Simulation summary

[DFT (r2SCAN)] Pd₁₃Mo₃ (Amm2, no. 38), Pt on the Pd site (site 1 of 7), on 1 of 26 sublattice sites: a-axis length = 7.664 Å, b = 7.911 Å, unit-cell parameter c = 7.880 Å, mean distance between the dopant and its 12 nearest neighbours = 2.766 Å, volume change per atom = 0.096 %
[DFT (r2SCAN)] Cu₄Ni₄Sr₃ (I4̄2m, no. 121), Ca on the Sr site, on 1 of 9 sublattice sites: a-axis length = 7.356 Å, unit-cell parameter c = 7.386 Å, mean distance between the dopant and its 8 nearest neighbours = 3.012 Å, volume change per atom = -0.844 %
[DFT (r2SCAN)] Ti₃Nb₂Hf₂C₇ (R3̄m, no. 166), Zr on the Hf site, dopant: Zr, 25%: a-axis length = 3.166 Å, unit-cell parameter c = 54.09 Å, mean distance between the dopant and its 6 nearest neighbours = 2.303 Å, volume change per atom = 0.341 %
[DFT (r2SCAN)] HfTi₃CN₃ (Amm2, no. 38), Zr on the Ti site (next to 1 C and 5 N), dopant: Zr, 16.7%: a-axis length = 3.106 Å, b = 8.779 Å, unit-cell parameter c = 6.206 Å, mean distance between the dopant and its 6 nearest neighbours = 2.243 Å, volume change per atom = 3.200 %
[r²SCAN+D3(BJ)] Pt₂S₂SeTe (P3m1, no. 156), As on the Te site (site 2 of 2), on 1 of 6 sublattice sites: a-axis length = 3.705 Å, unit-cell parameter c = 20.63 Å, mean distance between the dopant and its 3 nearest neighbours = 2.453 Å, volume change per atom = -1.881 %
[DFT-PBEsol] TiS2 (I41/amd), Pd substituting for Ti, 1 in 8: a-axis length = 6.801 Å, unit-cell parameter c = 9.565 Å, mean distance between the dopant and its 6 nearest neighbours = 2.394 Å, volume change per atom = -0.272 %
[DFT-PBEsol] CaPtGa2, (010) film, about 10 Å thick: a-axis length = 4.261 Å, b = 6.924 Å, mean nearest-neighbour (NN) spacing = 2.661 Å, thickness between the outermost atoms = 8.453 Å
[DFT (r2SCAN)] Ba₃SbO₆ (R3̄, no. 148), Si on the Sb site, on 1 of 4 sublattice sites: a-axis length = 6.338 Å, unit-cell parameter c = 14.75 Å, mean distance between the dopant and its 6 nearest neighbours = 1.773 Å, volume change per atom = -2.374 %
[DFT (r2SCAN)] InSr₂SbO₆ (P2₁/c, no. 14): a-axis length = 5.736 Å, b = 5.754 Å, unit-cell parameter c = 9.926 Å
[DFT-PBEsol] Pb₂NaRbSb₂ (Cm, no. 8): a-axis length = 7.852 Å, b = 4.554 Å, unit-cell parameter c = 11.97 Å, ρ_calc = 5.946 g/cm^3, mean nearest-neighbour (NN) spacing = 3.119 Å, average distance from Na to its 7 nearest neighbors = 3.305 Å
[DFT (r2SCAN)] Al₃GaSc₄N₈ (Cm, no. 8): a-axis length = 11.42 Å, b = 3.346 Å, unit-cell parameter c = 11.43 Å
[DFT (r2SCAN)] HgCd₃Te₄ (I4̄2m, no. 121), Sb on the Cd site (site 2 of 2), on 1 of 15 sublattice sites: a-axis length = 6.581 Å, unit-cell parameter c = 13.27 Å, mean distance between the dopant and its 4 nearest neighbours = 3.006 Å, volume change per atom = 1.771 %
[DFT (r2SCAN)] Ti4C2SbP (P-6m2), Sn substituting for Sb, 1 in 4: a-axis length = 3.198 Å, unit-cell parameter c = 12.39 Å, mean distance between the dopant and its 12 nearest neighbours = 3.055 Å, volume change per atom = -0.019 %
[DFT-PBEsol] GaCuPd, (100) slab, ~8 Å thick: a-axis length = 3.072 Å, b = 8.497 Å, mean nearest-neighbour (NN) spacing = 2.509 Å, thickness between the outermost atoms = 6.261 Å
[DFT (r2SCAN)] ZnW₄Ta₅ (P4/mmm, no. 123): a-axis length = 3.252 Å, unit-cell parameter c = 15.74 Å, ρ_calc = 17.01 g/cm^3, mean nearest-neighbour (NN) spacing = 2.779 Å, minimum interatomic distance = 2.753 Å
[DFT (r2SCAN)] D019 Ir₃W (P6₃/mmc, no. 194), Mn on the W site, dopant: Mn, 8.33%: a-axis length = 5.505 Å, unit-cell parameter c = 4.397 Å, mean distance between the dopant and its 12 nearest neighbours = 2.757 Å, volume change per atom = -0.133 %
[DFT (r2SCAN)] Hg₃STe₂ (Cm, no. 8): a-axis length = 7.766 Å, b = 13.55 Å, unit-cell parameter c = 4.507 Å, ρ_calc = 7.643 g/cm^3, mean nearest-neighbour (NN) spacing = 2.665 Å, average distance from S to its 4 nearest neighbors = 2.607 Å
[DFT (r2SCAN)] La₆LuYO₂ (Pmma, no. 51): a-axis length = 7.325 Å, b = 5.175 Å, unit-cell parameter c = 14.64 Å, ρ_calc = 6.759 g/cm^3, mean nearest-neighbour (NN) spacing = 2.799 Å, average distance from Y to its 12 nearest neighbors = 3.668 Å
[DFT (r2SCAN)] Ga₂NiRh₃ (P4/mmm, no. 123): a-axis length = 2.989 Å, unit-cell parameter c = 8.840 Å, ρ_calc = 10.65 g/cm^3, mean nearest-neighbour (NN) spacing = 2.565 Å, minimum interatomic distance = 2.552 Å
[DFT (r2SCAN)] L21 AlRu₂Nb, Ag on the Al site, on 1 of 8 sublattice sites: a-axis length = 6.167 Å, mean distance between the dopant and its 8 nearest neighbours = 2.743 Å, volume change per atom = 0.608 %
[DFT (r2SCAN)] BeZn3Te4 (P-4m2): a-axis length = 4.237 Å, unit-cell parameter c = 12.05 Å
[r²SCAN+D3(BJ)] MoWV₂S₈ (P6̄m2, no. 187): a-axis length = 3.168 Å, unit-cell parameter c = 24.39 Å
[DFT (r2SCAN)] Tl2MoO4 (C2), W substituting for Mo, 1 in 4: a-axis length = 10.47 Å, b = 6.501 Å, unit-cell parameter c = 8.051 Å, mean distance between the dopant and its 4 nearest neighbours = 1.783 Å, volume change per atom = 0.294 %
[DFT (r2SCAN)] Al₄CuRu₃ (P4/mmm, no. 123), Zn on the Al site, dopant: Zn, 6.25%: a-axis length = 4.192 Å, unit-cell parameter c = 5.994 Å, mean distance between the dopant and its 14 nearest neighbours = 2.751 Å, volume change per atom = 0.002 %
[DFT (r2SCAN)] SnVHf₁₀Sb₄ (C2, no. 5), Zr on the Hf site (6-fold site), on 1 of 20 sublattice sites: a-axis length = 12.36 Å, b = 11.02 Å, unit-cell parameter c = 5.604 Å, mean distance between the dopant and its 6 nearest neighbours = 2.876 Å, volume change per atom = 0.185 %
[DFT (r2SCAN)] NiLiPO₄ (Cmcm, no. 63), Ge on the P site, on 1 of 6 sublattice sites: a-axis length = 5.387 Å, b = 8.155 Å, unit-cell parameter c = 6.110 Å, mean distance between the dopant and its 4 nearest neighbours = 1.752 Å, volume change per atom = 1.235 %
[DFT-PBEsol] EuHgGeSe4 (Ama2), Al substituting for Ge, 1 in 4: a-axis length = 10.54 Å, b = 10.41 Å, unit-cell parameter c = 6.621 Å, mean distance between the dopant and its 4 nearest neighbours = 2.398 Å, volume change per atom = -0.579 %
[DFT (r2SCAN)] Ga5As3Sb2 (Cm): a-axis length = 7.155 Å, b = 20.73 Å, unit-cell parameter c = 4.139 Å
[DFT (r2SCAN)] Zr₃CN₂ (P6̄m2, no. 187), F on the N site (site 1 of 2), on 1 of 12 sublattice sites: a-axis length = 3.232 Å, unit-cell parameter c = 16.61 Å, mean distance between the dopant and its 6 nearest neighbours = 2.434 Å, volume change per atom = 0.875 %
[DFT (r2SCAN)] CsAlSe2 (Ama2), Si substituting for Al, 1 in 8: a-axis length = 6.159 Å, b = 13.22 Å, unit-cell parameter c = 7.622 Å, mean distance between the dopant and its 4 nearest neighbours = 2.450 Å, volume change per atom = -0.047 %
[DFT (r2SCAN)] GeSi4C2 (Cm), As substituting for Si (site 5 of 8), 1 in 24: a-axis length = 5.872 Å, b = 3.390 Å, unit-cell parameter c = 20.38 Å, mean distance between the dopant and its 4 nearest neighbours = 2.313 Å, volume change per atom = 0.373 %
[DFT (r2SCAN)] PtIr₂Fe (I4̄m2, no. 119), Ru on the Fe site, on 1 of 8 sublattice sites: a-axis length = 3.838 Å, unit-cell parameter c = 7.653 Å, mean distance between the dopant and its 12 nearest neighbours = 2.715 Å, volume change per atom = 0.192 %